OSG network (SiCOH) of composition Si₃₀C₁₀O₅₅H₃₀ with a third as many CH3 groups as silicon atoms, reaction Si-O + CH3OH → Si-OCH3 + H-O of one molecule with one Si-O bond, product of attack on Si with 4 O ligands, at one bond of length 1.62 Å selected for a low TS, leaving O attached to 2 Si at 122° relative to the bond | r²SCAN+rVV10 (remark: the glass is a bond-switching model) | q_Bader(attacked Si) 3.25 e | atoms-in-molecules (AIM) net charge of the leaving oxygen -1.50 e | Bader charge of the oxygen from the molecule -1.41 e | Bader charge on the transferred H atom 0.67 e
clean Ge(100)-p(2×2) surface with asymmetric dimers, surface Ge atom (bonded to 3 Ge, and to O of the adsorbate; 0.7 Å below the adsorbate-free surface's top heavy atom) beside intact adsorbed EtCOOH, coverage 0.78 × 10¹⁴ cm⁻² | r²SCAN+rVV10 | shortest Ge–Ge bond 2.46 Å | maximum Ge–Ge bond length 2.57 Å | bond length between surface Ge and adsorbate O 2.04 Å
hydroxylated monoclinic ZrO2(-111), with 4.5 bridging OH per nm², Cl atom (in ClP; bonded to P; accepting an H bond from O) of reacted PCl3 (split into ClP (on O) and 2 × Cl (on Zr)), coverage 0.75 per nm² | r²SCAN on r²SCAN+rVV10 geometries (remark: other products may be lower) | initial-state Bader charge of Cl (no core hole) -0.56 e | QTAIM charge of Cl in the presence of the core hole, including the hole's charge 0.08 e | increase in the adsorbate's Bader electron population with the core hole (an overestimate of the charge transfer) 0.23
interstitial O near the interface of amorphous ZrO2 on amorphous Al2O3, 0.2 Å into the amorphous Al2O3 from interface 2, bonded to 1 Al + 1 O + 2 Zr at charge 0, bonded to 2 Al + 1 Zr at charge -2 | HSE06 (remark: one site in one model; shallow levels aren't counted; the defect moves or rebonds away from this site; its depth differs with its charge) | stable charge state q at EF = EV (amorphous ZrO₂) 0.00 e | thermodynamically stable charge state for EF at the a-ZrO₂ CBM -2 e
WO₃ with an amorphous structure, reaction W-O + HBr → W-Br + H-O of one molecule with one W-O bond, at one 1.7 Å bond picked for a low transition state, with the attacked W bonded to 5 O, and the leaving O to 1 W | transition-state theory on r²SCAN+rVV10 (remark: not checked against measurements; a learned potential made the glass; its cells are open ones, with large voids; may be several orders of magnitude too high; the search is unsure in glasses with a metal; rough, as the saddle's unstable mode wasn't resolved; the attacked bond doesn't fully break; no tunnelling or back reaction) | log₁₀ k (k in s⁻¹, from the reactant complex, 25 °C) 8.5 | log₁₀ k_eff (effective rate per bond in s⁻¹, equilibrium with 1 bar gas, 25 °C) 8.2
amorphous HfO2 with 6.7 F per nm², Al atom (bonded to 3 C, and to O of the surface) of intact adsorbed AlEt3, coverage 0.84 per nm² | r²SCAN ΔSCF on r²SCAN+rVV10 geometries (remark: its lab check passed, but had no case like this; one small patch, and a learned potential made the glass; the surface is metastable, as it has a lower form; its calibration, in a metal, may not carry over) | EB(Al 2p3/2) (adsorbate-free surface E_vac = 0, calibrated to one experimental line) 78.09 eV
the reaction CH2CHNCH* → CHCHNCH* + H* on Al-terminated NiAl(100) | RPBE//rev-vdW-DF2 | forward activation barrier from the adsorbed reactant 0.84 eV
reaction MoH2(EtCp)2* → MoH2(cyclo[C(CH2CH2)CHCHCHCH])(EtCp)* + H* on Mo(110) precovered with 9.1 CO per nm², 1.75 nm² surface supercell | harmonic transition-state theory on RPBE//rev-vdW-DF2 (remark: the barrier may be far too high, as the path may not begin at the reactant's lowest pose; may be too fast, as any rise to the separated fragments isn't counted) | log10 of the reactive uptake coefficient at 300 °C, excluding site blocking by the layer -45.8
bare tetragonal SrTiO3(001), SrO-ended, ordered monolayer of the carboxylic acid C11H5F17O2 (R-COOH → RCOO* + H*, R = 1H,1H,2H,2H-perfluorodecyl, H* on a surface anion) | BEEF-vdW on rev-vdW-DF2 geometries (remark: not checked against measurements; a small difference, which magnifies errors) | ΔE_rxn per additional molecule for a coverage change from 1.65 to 2.20 nm⁻² (exothermic if negative) -2.7 eV | ΔE_rxn per additional molecule for a coverage change from 2.20 to 3.30 nm⁻² (exothermic if negative) -2.1 eV
bare Ta(110) slab, Cl atom (bonded to 4 Ta of the surface; one of 2 alike) of the adsorbed product of the step TiCl3* → TiCl2* + Cl* (earlier: TiCl4 dissociates at its bond to Cl), coverage 0.81 × 10¹⁴ cm⁻² | RPBE ΔSCF on r²SCAN+rVV10 geometries (remark: its lab check passed, but had no case like this; may be in another magnetic state; the product may have lower forms) | Cl 2p3/2 core-level binding energy relative to EF (calibrated against one experimental peak) 199.90 eV
Si(001)-2×1 slab with Ge as its top layer and no other adsorbates, reaction SbH* → Sb* + H* (decomposition of an adsorbed fragment; the group's H moves to a surface Ge atom that is two bonds from its site) bridging the two atoms of one dimer (Ge and Ge), 2.36 nm² surface cell | RPBE//r²SCAN+rVV10 (remark: not checked against measurements; the path was followed in a higher electronic state) | ΔE 0.20 eV
gas-phase dissociative ionization e⁻ + SnH2(NMe2)2 → SnH2(NMe2) + NMe2⁺ (rearranged) + 2 e⁻ | B2GP-PLYP-D3(BJ)//ωB97X-D3(BJ) (remark: not checked against measurements) | 0 K thermochemical limit for the reaction 8.22 eV
amorphous In-Ga oxide (In:Ga = 2:1), O atom (bonded to 2 In and 1 Ga; 3.37 Å from the defect) at an O vacancy holding one H (charge +1; as H on metal; the missing O was bonded to 4 In; nearest metals In at 2.2 Å, In at 2.2 Å, In at 2.5 Å, In at 2.6 Å and Ga at 3.6 Å) | HSE06 on r²SCAN geometries (remark: such values missed their lab check; a learned potential made the glass) | C_Q(¹⁷O) 5.53 MHz
glassy In₂O₃, O atom (of a hydroxyl; neighbours In at 2.11 Å (which has 6 O), In at 2.24 Å (6 O), In at 2.40 Å (5 O); H at 1.022 Å; 1.02 Å from the defect) at interstitial H (charge -1; as a hydroxyl; nearest metals In at 2.4 Å, In at 2.5 Å, In at 2.7 Å, In at 2.9 Å and In at 2.9 Å) | r2SCAN (remark: such values missed their lab check; a learned potential made the glass; it may ionize in a larger cell; metals trap two of the electrons, and in HSE06 such forms are almost never as stable as charge +1; includes a lasting rearrangement of the glass) | C_Q(¹⁷O) -4.19 MHz | asymmetry parameter η of the electric field gradient tensor 0.81
ZnTe (F-43m) with Br on 3.12% of the Te sites (5.6×10²⁰ cm⁻³), periodic array of neutral dopants, at the undoped r2SCAN+rVV10 lattice, no spin-orbit coupling | TASK on r²SCAN geometries (remark: not checked against measurements; the sampled k-points may miss some valleys) | EF − EC (undoped host with the same number of electrons in jellium) 0.476 eV
CH₃CHCHN(CH₃)CH₃ adsorbed on Al/Cu-terminated θ-CuAl₂ (101) slab | RPBE//rev-vdW-DF2 (remark: the same calculation in rev-vdW-DF2 missed its lab check) | adsorption energy (negative values indicate binding) 0.08 eV | ΔEf (vs. CH₄(g), NH₃(g), H₂(g)) 5.86 eV
CoAl (Pm-3m), Ar trapped at a vacancy of Al | RPBE on rescaled r²SCAN geometries (remark: not checked against measurements; run without spin, though r2SCAN would give the crystal moments; the small cell strains the interstitial, raising its energy) | log10 of the vacancy-to-host-atom ratio at which half of the argon is trapped at 100 °C -86.8 | log10 of the vacancy-to-host-atom ratio at which half of the argon is trapped at 400 °C -48.1 | log10 of the vacancy-to-host-atom ratio at which half of the argon is trapped at 800 °C -30.2
Rh(Me-amd)(CO)₂* → Rh(CH₃NC(CH₃)NCH₂)(CO)₂* + H* on Rh(111) with 23.5 B nm⁻² preadsorbed, 1.57 nm² cell, Me-amd: N,N'-dimethylacetamidinate | rev-vdW-DF2 (remark: this method puts whole depositions too far uphill; the surface itself rearranges; an adsorbed state may be short-lived; the layer rearranges into a lower form than its reference; the layer has a lower arrangement that the search missed; the search may have missed a lower arrangement of the layer) | ΔE_rxn (species adsorbed separately) -1.12 eV
P-dimer-terminated (2×2)-InP(100) with a single H on every dimer, etch step *PH + HCl(g) → Cl (on 2 In) + *PH-H (HCl splitting its H-Cl bond), surface unit cell of 1.39 nm² | transition-state theory on RPBE//r²SCAN+rVV10 (remark: not checked against measurements) | log10 of the rate per empty site in s⁻¹ for gas-phase reactant at 1 Torr crossing the barrier at 25 °C -6.7 | log10 of the rate per empty site in s⁻¹ for gas-phase reactant at 1 Torr crossing the barrier at 250 °C -2.5 | log10 of the rate per empty site in s⁻¹ for gas-phase reactant at 1 Torr crossing the barrier at 600 °C -0.2
bare Ir(111) slab, C atom (bonded to N and 3 C; one of 2 alike) of intact adsorbed W(NtBu)2(NMe2)2, coverage 0.63 × 10¹⁴ cm⁻² | r²SCAN ΔSCF on r²SCAN+rVV10 geometries (remark: not checked against measurements) | initial-state part of the C 1s shift (relative to C bonded to N and 3 C in gaseous W(NtBu)2(NMe2)2, after adding the adsorbate-free surface's work function) 1.99 eV
amorphous In-Zn oxide (In:Zn = 5:1), O atom (bonded to 3 In; 3.10 Å from the defect) at two interstitial H from a split H2 (charge 0; as one H on metal and a hydroxyl; the metals nearest to either H are In at 1.8 Å, Zn at 2.3 Å, In at 2.6 Å, In at 2.8 Å and In at 3.2 Å) | r2SCAN (remark: such values missed their lab check; a learned potential made the glass) | C_Q(¹⁷O) 5.22 MHz | asymmetry parameter η of the electric field gradient tensor 0.06
fluorinated alpha-Al₂O₃(0001), 10.2 F/nm², ligand transfer F* + SiCl(CH3)3 → Cl* + SiF(CH3)3, which hands Cl to a top Al atom (originally bonded to 2 O and 2 F), surface unit cell of 1.37 nm² | RPBE//r²SCAN+rVV10 (remark: r2SCAN+rVV10 missed its lab check on barriers; a more strongly bound state lies off this path; the starting site has a lower form) | max_(i<j) (Ej − Ei) along the reaction path, including desorption 0.64 eV
a-InGaZnO (In:Ga:Zn = 5:1:3), O atom (bonded to 2 In, 1 Ga and 1 Zn; to 1 In, 1 Ga and 1 Zn without the defect; 3.27 Å from the defect) at an O vacancy (charge 0; the missing O was bonded to 2 In and 2 Zn; nearest metals Zn at 1.6 Å, Zn at 1.7 Å, In at 2.0 Å, In at 2.3 Å and Ga at 3.3 Å) | r2SCAN (remark: not checked against measurements; a learned potential made the glass; the structure isn't a minimum in HSE06; with the core hole its sign may differ) | O 1s binding energy shift in the initial-state approximation, relative to the O mean in the pristine film 0.51 eV | initial-state contribution to the O 1s binding energy shift, referenced to the same atom with no defect present 0.03 eV
Hf₀.₅Zr₀.₅O₂ in the polar orthorhombic Pca2_1 phase, (101) epitaxial film, biaxial strain of 0%, alloy modelled by one Hf₁₆Zr₁₆O₆₄ SQS, spatially uniform switching by oxygen transit through the metal planes, via Pbcm | r²SCAN+rVV10 | mean anion displacement between the two polarization states, relative to the cations 0.691 Å | effective anion charge averaged over the switching path -2.03 e
defective α-AlF₃(01-12) surface with one AlF₃ added as an ad-unit, reaction Al(PEt3)* + PEt3(g) → Al(PEt3)2* at the added Al atom (originally bonded to 5 F), surface unit cell of 1.92 nm² | ωB97M-V//r²SCAN+rVV10 (remark: not checked against measurements; a state may be metastable) | energy of reaction for ligand uptake -1.56 eV
a single Ti adatom on Ti(0001) under 1.5% of biaxial tension | PBEsol (remark: the same calculation in r2SCAN+rVV10 missed its lab check on metal adatoms) | ΔE_ads from the free atom (negative = exothermic) -5.002 eV
an interstitial O2 molecule in amorphous In-Zn oxide (In:Zn = 1:1) | DD-PBE0 (remark: a learned potential made the glass; not checked against measurements, and a related check on crystals missed) | site-to-site spread (1σ) in the 0/-2 transition level for sites next to voids 0.20 eV | site-to-site spread (1σ) in the 0/-1 transition level for sites next to voids 0.30 eV
amorphous-state GaF₃, top Ga atom (originally bonded to 5 F) carrying 2 C2H5 (the surface has 2 F fewer), surface unit cell of 1.39 nm² | r²SCAN+rVV10 (remark: a state may be metastable; one site of one small amorphous model) | net Bader charge on the Ga atom 1.49 e | total Bader charge of the ligands -0.62 e | outward movement of the Ga atom 1.40 Å | minimum Ga-surface bond length 1.99 Å | number of surface bonds retained by the Ga atom 2
amorphous Ga-Zn oxide (Ga:Zn = 1:2), Zn atom (bonded to 4 O; 3.38 Å from the defect) (the lower in coupling of 2 such) at an O vacancy holding one H (charge +1; as H on metal; the missing O was bonded to 1 Ga and 2 Zn; nearest metals Ga at 1.8 Å, Zn at 1.9 Å, Zn at 2.4 Å, Zn at 3.3 Å and Zn at 3.4 Å) | LAK on r²SCAN geometries (remark: such values missed their lab check; a learned potential made the glass) | electric quadrupole interaction constant C_Q(⁶⁷Zn) -17.0 MHz
polar orthorhombic (Pca21) Hf0.25Zr0.75O2 with La on 6.25% of the cation sites and compensating vacancies on 1.56% of the O sites, stress-free, one quasi-random Zr23Hf7La2O63 cell | r²SCAN+rVV10 | mean qB(La) 2.14 e | mean qB(Zr) 2.69 e | mean qB(Hf) 2.72 e | mean qB(O) -1.35 e
first intermediate in the aqueous cleavage of the Si-Si bond of Si(OH)-Si at a corner of a ten-atom cage cut from silicon and capped with H, as on a (111) face (a cluster model of silicon) by HF2⁻ with NH4⁺, 3 further explicit waters, etchant at 1 mol/L, its parts already together, associative path; at this point: adduct | B3LYP-D4/C-PCM | Si–Si distance to the leaving group 2.480 Å | Si-F bond length (entering group) 1.852 Å | angle θ between the newly formed bond and the bond to the leaving group (LG) 173 degrees
alpha-quartz SiO₂ (P3₂21, No. 154), defect pair of a Sn dopant on a Si site and Cu at an interstitial site, charge 0, spin 1/2, about C1 symmetry, nucleus: O with 1 Si at 1.60 Å and 1 Sn at 1.96 Å, 1.96 Å from the atom with the most spin | HSE06 (remark: this charge is never the stable one) | Fermi contact hyperfine coupling a_iso of ¹⁷O -73.7 MHz | ¹⁷O dipolar hyperfine coupling T (A∥ = a_iso + 2T) -17.4 MHz | electric quadrupole interaction constant eQV_zz/h of O-17 -4.34 MHz | ηQ 0.83 | Voronoi spin population of the atom 0.102 electrons | s-projected spin magnetization within the atom's PAW sphere 0.009 electrons